Task: estimate the r2SCAN+SOC result for CaLaIrGa (Amm2).
Answer: average volume per atom 25 Å³ per atom

Task: estimate the r2SCAN result for Ni4GeSi (P4mm).
Answer: average volume per atom 12 Å³ per atom